DFT results

* clean (110) facet of W, bis(ethylbenzene)molybdenum adsorbed on a full inhibitor layer of aniline (bound by aniline → C6H6N* + ½ H2; 2.0 per nm²), 1.48 nm² cell: r²SCAN+rVV10 shortest adsorbate–surface H–W distance (H of the adsorbate, W of the surface) 2.47 Å, vertical position of the precursor's Mo atom relative to the topmost non-hydrogen atom of the unperturbed layer, positive above 3.0 Å, net charge of the adsorbed molecule by Bader charge analysis 0.00 e